First-principles data

| formula | symmetry | system | theory | remark | surface energy [J/m²] | measured |
|---|---|---|---|---|---|---|
| Ga₂AuBi₃ | P6/mmm | (112̄0)-oriented surface, 10.9 Å slab | PET-OMat-S (machine-learned potential) | - | 0.20 | - |
| ordered Hf₀.₂Ti₀.₈N | Immm | (001)-oriented surface, 22.7 Å slab | r²SCAN+rVV10 | doubtful: it includes the strain energy of another functional's geometry | 3.24 | - |
| SrSi₂ | P4₃32 | (001)-oriented surface, 6.6 Å slab | DFT-PBEsol | doubtful: it includes the strain energy of another functional's geometry | 0.95 | - |
| TaNb₂P₃ | P6̄m2 | (112̄0)-oriented surface, 8.3 Å slab | DFT-PBE | - | 2.38 | - |
| TiS | P63/mmc | (10-10) surface, 11.1 Å film | MACE-MPA-0 (machine-learned potential) | - | 0.94 | - |
| ordered GaAs₀.₈Sb₀.₂ | R3m | (112̄0)-oriented surface, 4.1 Å slab | SevenNet-0 (machine-learned potential) | - | 0.37 | - |
| ordered Ta₀.₅Nb₀.₅P | Imm2 | (010)-oriented surface, 6.7 Å slab | r²SCAN+SOC | doubtful: it includes the strain energy of another functional's geometry | 2.78 | - |
| Bi₂O₃ | P4̄2₁c | (001)-oriented surface, 8.3 Å slab | DFT-PBEsol | - | 0.67 | - |
| TaMoN₂ | P3̄m1 | (101̄0)-oriented surface, 5.0 Å slab | DFT-PBE | - | 1.84 | - |
| Ta₂NbSi₆ | C222 | (001)-oriented surface, 13.1 Å slab | DFT-PBEsol | - | 2.65 | - |
| ordered AlP₀.₄As₀.₆ | Cm | (010)-oriented surface, 4.0 Å slab | revPBE+D3(BJ) | doubtful: it includes the strain energy of another functional's geometry | 0.97 | - |
| wurtzite InN | P63mc | (11-20) surface, 9.0 Å film | PW91 | doubtful: it includes the strain energy of another functional's geometry | 1.28 | - |
| CoPtGeSi | Pmc2₁ | (010)-oriented surface, 12.1 Å slab | DFT-PBE | doubtful: it includes the strain energy of another functional's geometry | 1.66 | - |
| ordered InP₀.₂As₀.₈ | I4̄ | (100)-oriented surface, 4.8 Å slab | DFT-PBEsol | - | 0.87 | - |
| rocksalt HfC | - | (001)-oriented surface, 4.6 Å slab | SevenNet-l3i5 (machine-learned potential) | - | 1.74 | HfC (phase not stated): mean surface energy 1.825 J/m² (1773 K, multiphase equilibrium) |
| InGaS₃ | R3c | (112̄0)-oriented surface, 6.4 Å slab | DFT-PBEsol | - | 0.40 | - |